DFT results

[rev-vdW-DF2] bare Rh(111), ordered monolayer of the thiol C4H10S (R-SH → RS* + ½ H2, R = butyl), 4.02 molecules per nm², 1 per cell (remark: this kind of calculation missed its lab check): molecular layer thickness, taken as the vertical distance from the uncoated surface's top atom to the layer's top atom, H not counted = 5.4 Å
[r2SCAN+rVV10] Ir(111) under 3% of biaxial tension (remark: the program warned about an electronic state): work function = 5.58 eV
[r2SCAN on r2SCAN+rVV10 geometries] O(2×1)/Mo(110) with threefold-hollow adsorption at θ_O = 0.5, surface Mo atom (bonded to 2 O and 9 Mo, and to N of the adsorbate; 1.1 Å below the adsorbate-free surface's top heavy atom) beside adsorbed atomic N, coverage 0.89 per nm²: initial-state Bader charge of Mo (no core hole) = 0.92 e, Bader charge on Mo in the core-hole state, including the charge of the hole = 0.46 e
[CCSD(T)//ωB97X-D3(BJ)] dissociative attachment process e + AlI3 → I⁻ + AlI2 in the gas phase (remark: not checked against measurements): thermodynamic threshold energy at 0 K = 0.37 eV
[r2SCAN+rVV10] hydroxylated (-111) surface of monoclinic ZrO2 with 4.5 bridging OH groups per nm², band of the symmetric C-H stretch of CH3 bonded to Si (3 modes per cell) at the reacting site after the step O-H* + SiMe3(NMe2) → O-SiMe3* + HNMe2, 1.3 nm² cell (remark: not checked against measurements; the product may have lower forms): infrared intensity I_⊥ (per cell, field perpendicular to the surface plane) = 1.5 km/mol
[r2SCAN meta-GGA] ceria (CeO2) [Fm-3m], Sc on Ce's site (remark: the spin is unsure): unpaired electron number in the q = +2 state = 1, unpaired electron number in the q = +1 state = 0.0, unpaired electron number in the q = -1 state = 0.0, local magnetic moment on the Sc atom in charge state +2, within its PAW sphere = -0.01 μB
[B2GP-PLYP-D3(BJ)//ωB97X-D3(BJ)] the gas-phase dissociative electron attachment e⁻ + TeMe(CF3) → TeMe + CF3⁻ (remark: not checked against measurements): thermodynamic threshold energy at 0 K = 0.50 eV
[transition-state theory on PBE0-D3(BJ) with Lindemann falloff] the gas-phase reaction Al(Me-amd)(CH3)2 → Al(CH3)3 + CH3NCNCH3, Me-amd: N,N'-dimethylacetamidinate (remark: the same calculation in ωB97M-V missed its lab check on main-group rates; the saddle lies below the separated products; a bond opens before this saddle, over an unknown barrier): log10 of an upper bound on the rate constant in s⁻¹ at 300 °C, in 100 Pa of N2 = -8.9
[B2GP-PLYP-D3(BJ)//ωB97X-D3(BJ)] dissociative attachment process e + NbOF3 → F⁻ + NbOF2 in the gas phase (remark: not checked against measurements): thermodynamic threshold energy at 0 K = 2.86 eV
[DFT-LDA] rutile TiO2 with 2 Ca for Ti and 2 O vacancies in 8 formula units, lowest arrangement found, stress-free, space group Amm2, the ideal rutile cell's axes a ≤ b, single domain at 0 K and fixed strain (remark: the same calculation in r2SCAN+rVV10 missed its lab check; the rutile cell is probably only metastable; the rutile cell is partly reconstructed; its symmetry isn't settled; undoped rutile TiO2 comes out much too soft): large-signal ε_r (E ∥ c, ±1 MV/cm) = 26.0, P_c(E_c = 1 MV/cm) − P_c(0) for a field along c = 2.21 μC/cm², dielectric energy density at an applied field of 1 MV/cm in the c direction = 1.11 J/cm³
[r2SCAN meta-GGA] α-quartz silicon dioxide [#154], F_O-Hf_Si complex, charge -1, atom: O with 1 Si at 1.60 Å and 1 Hf at 1.95 Å, 1.9 Å from the defect: ground-state partial charge on oxygen from Bader analysis = -1.45 e, defect-induced change in the Bader charge on oxygen = 0.17 e
[HSE06 hybrid DFT] orthorhombic Ca2 Ge1 In2 Sr1 [#63], r2SCAN structure, axes a < b < c: G/A (ballistic) across (111) = 0.342 ×10¹⁵ S/m²